Computed values

When ScAsO3 in R3m is calculated with r²SCAN, the lattice parameter along the a axis is 5.748 Å, the lattice constant c is 7.619 Å, the calculated density is 3.836 g/cm^3, the ⟨dNN⟩ is 1.850 Å and the average distance between As and its 3 nearest neighbours is 1.806 Å.

We ran HSE on ordered Rb0.5Li2.5Bi in P3m1 and found that its minimum optical phonon frequency ω_min at the Γ point (imaginary modes negative) is 26.64 cm^-1.